Computed values

Compound, Space group, Method, E_f [eV/atom], lab value
InF3, R-3c, DFT-HSE06, -2.66, formation enthalpy -3.0831 eV/atom (298 K)